Task: estimate the r2SCAN result for amorphous Fe69B31 (remark: a learned potential made the glass; this method failed its lab check).
Answer: vibrational thermal conductivity κ_vib (300 K) 0.88 W/m·K

Q: What does r²SCAN+rVV10 give for glassy Si39S36Ge25 (remark: a learned potential made the glass)?
A: The mass density is 2.984 g/cm^3, the Young's modulus (Y) is 60.130 GPa, the mean coordination number (MCN) is 3.260, the average bond length d_avg is 2.314 Å and the formation energy per atom is -0.180 eV atom⁻¹.

Task: estimate the r²SCAN+rVV10 result for amorphous Si0.53Mg0.39La0.08OxNy (N/(N+O) = 0.15) (remark: a learned potential made the glass).
Answer: average Born effective charge of La 3.91 e, average Born effective charge of Mg 2.07 e, average Born effective charge of N -2.14 e, average Born effective charge of O -1.82 e and average Born effective charge of Si 3.07 e

Task: estimate the r²SCAN+rVV10 result for glassy C0.75H0.25 (mass density 1.807 g cm⁻³) (remark: a learned potential made the glass).
Answer: Cahill-Pohl minimum thermal conductivity at 300 K 1.7 W/m·K, high-temperature minimum thermal conductivity (Cahill model) 2.7 W/m·K, longitudinal sound velocity 9.27 km/s and transverse speed of sound 5.39 km/s